First-principles data

DFT (PBEsol) run on cobalt silicide (CoSi2) (Fm-3m), random substitution of cobalt by fluorine, 2.9 defects per 100 lattice sites, i.e. 9% of the Co sublattice (remark: many defects may have changed form on relaxing; not fully relaxed) finished: typical spacing from one fluorine atom to the closest other fluorine atom = 5.25 Å, typical distance d(F–Co) to the closest Co atom = 2.87 Å, typical distance d(F–Si) to the closest Si atom = 1.83 Å, typical spacing from one cobalt atom to the closest other cobalt atom = 3.72 Å, typical distance d(Co–Si) to the closest Si atom = 2.23 Å, typical spacing from one silicon atom to the closest other silicon atom = 2.58 Å